Calculated properties

BaFe<sub>2</sub>PAs in I4mm, -1.5% uniaxial strain along [100] by MS-PBEl => density of states within about 0.2 eV of the Fermi level 0.580 states/eV per atom, energy relative to the unstrained cell 1.783 meV/atom, uniaxial stress, positive in tension -1.992 GPa
Mo2RuNi in P4/mmm by r2SCAN meta-GGA => density of states within about 0.2 eV of the Fermi level 0.597 states/eV per atom, mean Fermi velocity 5.355 10⁵ m/s, Drude plasma energy (mean over directions) 6.484 eV, Drude plasma energy (in the basal plane) 6.448 eV, Drude plasma energy (along c) 6.554 eV, resistivity times mean free path, ρλ (mean over directions) 7.391 10⁻¹⁶ Ω m²
LaY<sub>2</sub>NC<sub>2</sub> in P-3m1, -2% biaxial strain in the (0001) plane by HSE06 hybrid DFT => density of states within about 0.2 eV of the Fermi level 0.815 states/eV per atom, energy relative to the unstrained cell 10.72 meV/atom, mean in-plane stress, positive in tension -5.059 GPa
Y2RuPdZn in Imm2 by TM => density of states within about 0.2 eV of the Fermi level 0.549 states/eV per atom
PbSn in Pmma by TPSS => density of states within about 0.2 eV of the Fermi level 0.202 states/eV per atom, mean Fermi velocity 6.782 10⁵ m/s
Sc<sub>6</sub>Al<sub>2</sub>O in Fm-3m by HSE06 hybrid DFT => density of states within about 0.2 eV of the Fermi level 0.821 states/eV per atom
Ti<sub>3</sub>Pd<sub>3</sub>GeSi<sub>2</sub> in P-62m by GGA-PBEsol => density of states within about 0.2 eV of the Fermi level 0.553 states/eV per atom, shear modulus (Hill average) 79.92 GPa, Young's modulus (Hill average) 208.2 GPa, elastic constant C11 274.1 GPa, elastic constant C12 121.2 GPa, elastic constant C13 140.1 GPa
TiS<sub>2</sub> in P4<sub>2</sub>/mnm, at 2 GPa by r2SCAN meta-GGA => density of states within about 0.2 eV of the Fermi level 0.085 states/eV per atom
Nb<sub>2</sub>WMo in C2/m by SG4 => density of states within about 0.2 eV of the Fermi level 0.636 states/eV per atom, mean Fermi velocity 7.080 10⁵ m/s
AuAg<sub>2</sub>Zn in I4/mmm by rev-vdW-DF2 => density of states within about 0.2 eV of the Fermi level 0.274 states/eV per atom, mean Fermi velocity 12.84 10⁵ m/s
Ti<sub>2</sub>RhAl<sub>3</sub> in P3m1 by MS0 => density of states within about 0.2 eV of the Fermi level 0.516 states/eV per atom
MnGa in P2<sub>1</sub>3, on the lattice of MnSi by r2SCAN meta-GGA => density of states within about 0.2 eV of the Fermi level 0.630 states/eV per atom, spin polarisation near the Fermi level -19.28 %, largest spin moment on one atom 2.816 μB
VNi<sub>2</sub>Zn in P4/mmm, on the lattice of VRu2Zn by HSE06 hybrid DFT => density of states within about 0.2 eV of the Fermi level 0.326 states/eV per atom, spin polarisation near the Fermi level 48.25 %, largest spin moment on one atom 1.762 μB
NiAs-type SnCu, +3% shear strain between [0001] and [11-20] by rMS-RPBEl => density of states within about 0.2 eV of the Fermi level 0.329 states/eV per atom, mean Fermi velocity 11.56 10⁵ m/s, energy relative to the unstrained cell 2.658 meV/atom, shear stress 1.568 GPa
Pt<sub>3</sub>Si<sub>2</sub> in P-3m1, on the lattice of Ir3Si2 by DFT-LDA => density of states within about 0.2 eV of the Fermi level 0.596 states/eV per atom
Mo<sub>2</sub>AsP in Imm2, on the lattice of Ta2AsP by r2SCAN meta-GGA => density of states within about 0.2 eV of the Fermi level 0.682 states/eV per atom, mean Fermi velocity 3.456 10⁵ m/s, Drude plasma energy (mean over directions) 3.937 eV, resistivity times mean free path, ρλ (mean over directions) 13.04 10⁻¹⁶ Ω m²
MnCo<sub>2</sub>Pd in P4mm by GGA-PBEsol => density of states within about 0.2 eV of the Fermi level 0.781 states/eV per atom, mean Fermi velocity 2.954 10⁵ m/s, spin polarisation near the Fermi level -32.98 %, shear modulus (Hill average) 80.93 GPa, Young's modulus (Hill average) 212.7 GPa, elastic constant C11 307.4 GPa
MoRh in P4/mmm by DFT-LDA => density of states within about 0.2 eV of the Fermi level 0.499 states/eV per atom, mean Fermi velocity 7.512 10⁵ m/s
TiMo2Ga in P4/mmm by vdW-DF-cx => density of states within about 0.2 eV of the Fermi level 0.529 states/eV per atom
Co2N in Pnnm, +3.6% shear strain between [010] and [100] by HLE17 => density of states within about 0.2 eV of the Fermi level 0.785 states/eV per atom
Pt<sub>5</sub>InGe in P4/mmm by AM05 => density of states within about 0.2 eV of the Fermi level 0.463 states/eV per atom
CrCo<sub>2</sub>In in Fm-3m, on the lattice of TiCo2In by r2SCAN+rVV10 => density of states within about 0.2 eV of the Fermi level 1.303 states/eV per atom, mean Fermi velocity 1.759 10⁵ m/s, spin polarisation near the Fermi level -7.34 %, largest spin moment on one atom 2.391 μB
VNi in P2<sub>1</sub>/m, +1.6% uniaxial strain along [010], other dimensions held by HSE12s => density of states within about 0.2 eV of the Fermi level 0.860 states/eV per atom, mean Fermi velocity 3.515 10⁵ m/s, energy relative to the unstrained cell 3.542 meV/atom, uniaxial stress, positive in tension 5.845 GPa
AgAuSn8 in C222, +2% biaxial strain in the (100) plane by GGA-PBEsol (remark: doubtful) => density of states within about 0.2 eV of the Fermi level 0.453 states/eV per atom, energy relative to the unstrained cell 5.381 meV/atom